CaPd₂Sn [P6₃/mmc, No. 194] was studied in vdW-DF-C09 (remark: doubtful: it includes the strain energy of another functional's geometry), where its formation energy per atom equals -0.73 eV/atom.

Within LDA, a neutral Mo interstitial in K2Mo3As3 [P-6m2] (32-atom cell) is found to have a density of states within about 0.4 eV of the Fermi energy of 0.480 states/eV per atom.